DFT results

intermetallic Ir7Sn (Fm-3m, cubic) by r2SCAN => shear sound speed (polycrystalline) 2.957 km s⁻¹, elastic Debye temperature θD 399.3 K
intermetallic RuPt4Ni3 (I4/mmm, tetragonal) by r2SCAN => shear sound speed (polycrystalline) 2.457 km s⁻¹, elastic Debye temperature θD 343.3 K
Fe6AlGe2 (iron aluminum germanide) (P-62m, hexagonal) by PBEsol => shear sound speed (polycrystalline) 2.318 km s⁻¹, elastic Debye temperature θD 342.4 K
intermetallic PuTl3 (Pm-3m, cubic) by PBEsol => shear sound speed (polycrystalline) 1.429 km s⁻¹, elastic Debye temperature θD 160.7 K
Sn2Si4C5Ge (Pmm2) by PBEsol => shear sound speed (polycrystalline) 4.236 km s⁻¹, elastic Debye temperature θD 589.5 K
MnFe2PdCo2 (P4mm) by r2SCAN => shear sound speed (polycrystalline) 3.127 km s⁻¹, elastic Debye temperature θD 447.0 K
Cs2Ag2ZrSe4 (cesium silver zirconium selenide) (C2, monoclinic) by PET-MAD-S 1.6+D3(BJ) (machine-learned potential) => shear sound speed (polycrystalline) 1.473 km s⁻¹, elastic Debye temperature θD 155.5 K
Ag2CdSiSe2Te2 (Cm, monoclinic) by PET-OMat-S (machine-learned potential) => shear sound speed (polycrystalline) 1.626 km s⁻¹, elastic Debye temperature θD 176.4 K
InAlPAs (P3m1, trigonal) by PBEsol => shear sound speed (polycrystalline) 2.805 km s⁻¹, elastic Debye temperature θD 322.7 K
intermetallic Pd3Ag (Cmmm, orthorhombic) by PBEsol => shear sound speed (polycrystalline) 2.241 km s⁻¹, elastic Debye temperature θD 304.3 K
Mn3Al3SiGe2 (Aem2, orthorhombic) by MACE-MPA-0 (machine-learned potential) => shear sound speed (polycrystalline) 3.729 km s⁻¹, elastic Debye temperature θD 527.6 K
HfTi2N (Cmmm) by PBEsol => shear sound speed (polycrystalline) 3.433 km s⁻¹, elastic Debye temperature θD 465.6 K
Ti2MnF9 (titanium manganese fluoride) (P-3m1, trigonal) by PBEsol => shear sound speed (polycrystalline) 3.406 km s⁻¹, elastic Debye temperature θD 459.2 K
CaCd2SSe2 (Imm2, orthorhombic) by PBEsol => shear sound speed (polycrystalline) 1.410 km s⁻¹, elastic Debye temperature θD 155.3 K
Sc3As2Se (C2/c, monoclinic) by MACE-MPA-0 (machine-learned potential) => shear sound speed (polycrystalline) 3.422 km s⁻¹, elastic Debye temperature θD 410.9 K
BeZnSi2As4 (C2, monoclinic) by MACE-MPA-0 (machine-learned potential) => shear sound speed (polycrystalline) 2.928 km s⁻¹, elastic Debye temperature θD 353.2 K
Na2MgZrSeS3 (Pm, monoclinic) by PBEsol => shear sound speed (polycrystalline) 3.005 km s⁻¹, elastic Debye temperature θD 362.7 K
Si3CS8 (C2) by PBEsol => shear sound speed (polycrystalline) 2.346 km s⁻¹, elastic Debye temperature θD 270.8 K
HfPtGe (P63mc) by PBEsol => shear sound speed (polycrystalline) 2.137 km s⁻¹, elastic Debye temperature θD 275.8 K
NaTbO2 (sodium terbium oxide) (Imma, orthorhombic) by SevenNet-0 (machine-learned potential) => shear sound speed (polycrystalline) 3.098 km s⁻¹, elastic Debye temperature θD 427.2 K
Sc5Co4Pb (P4/mmm) by PBEsol => shear sound speed (polycrystalline) 2.462 km s⁻¹, elastic Debye temperature θD 322.4 K
YAl2GaN4 (Cmmm) by PBEsol => shear sound speed (polycrystalline) 4.700 km s⁻¹, elastic Debye temperature θD 716.6 K
UAsS (I4/mmm, tetragonal) by PBEsol => shear sound speed (polycrystalline) 2.473 km s⁻¹, elastic Debye temperature θD 306.4 K
BaCaSeTe (Cm) by PET-OMAD-S+D3(BJ) (machine-learned potential) => shear sound speed (polycrystalline) 2.212 km s⁻¹, elastic Debye temperature θD 231.4 K